Calculated properties

Calculations on intermetallic Ti2Nb2Ru [R-3m, rhombohedral] with HISS (remark: doubtful: the cell and its end members may not have kept one structure) yield an alloy formation enthalpy from the R-3m parent compounds Ti4Ru and Nb4Ru of 90.59 meV per atom.